At the r²SCAN+rVV10 level, NbGaGe (Fdd2, orthorhombic) shows a mean atomic volume of 16.1 A^3/atom.
According to r2SCAN meta-GGA, HfTaMo2C4 (Pnnm) has a mean atomic volume of 10.9 A^3/atom.